| crystal | space group | system | method | remark | specific surface energy [J/m²] |
|---|---|---|---|---|---|
| La3Pt2NiSn3 | P-62m | (10-10) surface, 13.1 Å film | HSEsol | doubtful: it includes the strain energy of another functional's geometry | 1.27 |
| Ag2In2Sn | P4/mbm | (100) surface, 16.4 Å film | OFR2 | doubtful: it includes the strain energy of another functional's geometry | 0.53 |
| Ba2Pt6GaAs | R-3m, No. 166 | (11-20) face, 10.0 Å film | DFT-r2SCAN | - | 0.97 |
| Y2LuScO6 | P21/c | (010) surface, 10.9 Å film | DFT-HSE06 | - | 1.40 |
| ReAl12 | Im-3 | (001) surface, 3.7 Å film | HSE12s | doubtful: it includes the strain energy of another functional's geometry | 1.37 |
| CdS | Pmmn, No. 59 | (010) face, 6.4 Å film | DFT (LDA) | doubtful: it includes the strain energy of another functional's geometry | 0.39 |
| Ni4Zn3Ge | I4/mmm | (100) surface, 3.8 Å film | DFT-HSE06 | doubtful: it includes the strain energy of another functional's geometry | 1.43 |
| CsGeSbBr6 | P312 | (11-20) surface, 3.6 Å film | DFT-PBEsol | - | 0.15 |
| Sn2SiGe2 | C2/m | (100) surface, 9.4 Å film | PET-OMAD-S (machine-learned potential) | - | 0.62 |
| URhIn | P-62m | (10-10) surface, 6.2 Å film | PBEsol+SOC | doubtful: differences from other cells or methods may come from unequal k-meshes, smearings or other settings | 1.59 |
| MgHf4Zn | P4/mmm, No. 123 | (110) face, 8.9 Å film | HSEsol | doubtful: it includes the strain energy of another functional's geometry | 1.98 |
| Zr2RhAu6 | C2/m, No. 12 | (001) face, 12.5 Å film | DFT-r2SCAN | - | 1.56 |